Simulation summary

MACE-MPA-0 (machine-learned potential) predicts that Y2ScGaN4 (Pmmm) has an energy relative to the Pmm2 order of 54.84 meV/atom.
r2SCAN gives the calcium tin cadmium oxide CaSnCd2O4 (Aem2, #39) (remark: doubtful: it includes the strain energy of another functional's geometry) an energy relative to the Pmm2 order of -43.98 meV/atom.
HSE06 predicts that ordered In0.25Al0.75As (Pc, #7) has an energy relative to the Pmm2 order of 0.947 meV/atom.
LDA predicts that Hf2CN (P4/mmm, #123) (remark: doubtful: it includes the strain energy of another functional's geometry) has an energy relative to the Pmm2 order of -2.000 meV/atom.
WC predicts that BeZnSeTe (I-4m2, #119) (remark: doubtful: it includes the strain energy of another functional's geometry) has an energy relative to the Pmm2 order of 6.281 meV/atom.
r²SCAN+rVV10 predicts that ScCoBC (Pm) (Pm order with 33% unlike pairs) has an energy relative to the Pmm2 order of -17.49 meV/atom.